Computed values

Mg₂Zn₂SeTe₃ in Pmm2; PET-MAD-S 1.6 (machine-learned potential); volume 29.3 Å3/atom